First-principles data

We ran PBEsol on Hf4CN3 (C2/c, #15) and found that its heat of formation is -1.8 eV per atom.